PBE run on titanium (Ti) (space group P6/mmm, hexagonal), (11-20) slab, 11.4 Å slab finished: mean nearest-neighbour (NN) spacing = 2.669 Å, extent of the slab's atomic coordinates along the surface normal = 9.054 Å, smallest interatomic separation = 2.583 Å
PBEsol run on Ge7Sn (space group P3m1, trigonal), neutral missing germanium atom (v_{Ge}) (site 7 of 7), 32-atom supercell, Ge-rich conditions (remark: doubtful) finished: ΔE_f = 2.1 eV
r2SCAN run on CrSi2-type tantalum digermanide(0001) slab, 17.9 Å slab finished: surface energy = 1.8 J/m²
LAK run on infinite-layer CaCuO2, sodium replacing calcium (Na_{Ca}), on 1 of 8 sublattice sites (remark: doubtful: it includes the strain energy of another functional's geometry) finished: ΔE_sub = 3.4 eV
RPBE run on WN (space group P63mc), (10-10) surface, 5.0 Å film finished: work function = 4.8 eV [lab value: WN (phase not stated): work function = 5 eV (capacitor top electrode material)]
LDA run on NaCl-type tin(II) selenide (remark: doubtful: the result may have an error that comes from the set-up or the analysis) finished: Hill shear modulus = 34.66 GPa, Hill-averaged Young's modulus = 87.65 GPa, Poisson's ratio from the Hill-averaged bulk and shear moduli = 0.264, v_L (polycrystal) = 4.102 km/s, polycrystalline shear wave velocity = 2.322 km/s, Debye temperature (elastic) = 261.1 K [lab value: SnSe (Pnma): Poisson's ratio = 0.37 (ultrasonic pulse echo), transverse speed of sound = 1250 m/s (ultrasonic pulse echo); SnSe (orthorhombic distorted rock salt, Pnma): Debye temperature = 188 K (300 K); SnSe (α, Pnma): shear modulus = 16 GPa, Young's modulus = 39 GPa, longitudinal speed of sound = 2717 m/s]
HSEsol run on LiCuBr2(100) slab (space group Pmn21, orthorhombic), 8.0 Å slab finished: IP = 6.4 eV
PBE0@PBE run on InAl2P2As(100) slab (space group Imm2, orthorhombic), 4.0 Å slab finished: theoretical energy band gap = 3.4 eV